Simulation summary

We ran r²SCAN on cubic Ca3LaO4 (#221) and found that its shear modulus is 73 GPa and its elastic modulus (E) is 183 GPa. When tetragonal ordered CdSn0.5Ge0.5N2 (#82) is calculated with r²SCAN, the shear modulus is 60 GPa and the elastic modulus (E) is 159 GPa. We ran r²SCAN on tetragonal Mo3B2 (#127) and found that its shear modulus is 185 GPa and its elastic modulus (E) is 463 GPa. We ran r2SCAN+U on orthorhombic MgNiSiO4 (#74) and found that its shear modulus is 108 GPa and its elastic modulus (E) is 271 GPa. We ran r²SCAN on orthorhombic ScNb3C4 (#65) and found that its shear modulus is 205 GPa and its elastic modulus (E) is 492 GPa. We ran r2SCAN+rVV10 on rhombohedral HgInPSe (#160) and found that its shear modulus is 23 GPa and its elastic modulus (E) is 61 GPa. When tetragonal SrPd2Si2 (#139) is calculated with r²SCAN, the shear modulus is 47 GPa and the elastic modulus (E) is 123 GPa. When Er4Ir7Ge6 (Im-3m) is calculated with r²SCAN, the shear modulus is 109 GPa and the elastic modulus (E) is 271 GPa. We ran r2SCAN+rVV10 on monoclinic Cs7SbTe2 (#10) and found that its shear modulus is 5 GPa and its elastic modulus (E) is 12 GPa. We ran r2SCAN+rVV10 on tetragonal CsHf2OTe2 (#123) and found that its shear modulus is 31 GPa and its elastic modulus (E) is 77 GPa. When cubic La4Ni3 (#220) is calculated with GGA-PBEsol, the shear modulus is 4 GPa and the elastic modulus (E) is 13 GPa. When hexagonal CsMnSe2 (#180) is calculated with r2SCAN+rVV10, the shear modulus is 9 GPa and the elastic modulus (E) is 22 GPa. When trigonal Ba6CdNi2W3O18 (#164) is calculated with r²SCAN, the shear modulus is 70 GPa and the elastic modulus (E) is 179 GPa. When orthorhombic TiBBi (#63) is calculated with r²SCAN, the shear modulus is 30 GPa and the elastic modulus (E) is 74 GPa. We ran r²SCAN on hexagonal ordered Sc0.5Al0.5HfN (#194) and found that its shear modulus is 133 GPa and its elastic modulus (E) is 319 GPa. We ran r²SCAN on rhombohedral Ca2Pt3Ga (#166) and found that its shear modulus is 53 GPa and its elastic modulus (E) is 139 GPa. We ran r²SCAN on triclinic Cs3CuTi2O6 (#1) and found that its shear modulus is 9 GPa and its elastic modulus (E) is 22 GPa. We ran r²SCAN on orthorhombic CoNi4Sb4Te (#63) and found that its shear modulus is 54 GPa and its elastic modulus (E) is 140 GPa. When trigonal BaTi15C12O6 (#162) is calculated with r²SCAN, the shear modulus is 100 GPa and the elastic modulus (E) is 252 GPa. When cubic Ag3AlO4 (#218) is calculated with r²SCAN, the shear modulus is 27 GPa and the elastic modulus (E) is 77 GPa. We ran LDA on BaZn3Al2 (Pnma) and found that its shear modulus is 25 GPa and its elastic modulus (E) is 65 GPa. When orthorhombic Zn2GaVN4 (#61) is calculated with r²SCAN, the shear modulus is 71 GPa and the elastic modulus (E) is 187 GPa. When cubic DyOF (dysprosium oxyfluoride) (#216) is calculated with r²SCAN, the shear modulus is 79 GPa and the elastic modulus (E) is 203 GPa. When NaMgAlH6 (P321) is calculated with r²SCAN, the shear modulus is 28 GPa and the elastic modulus (E) is 69 GPa.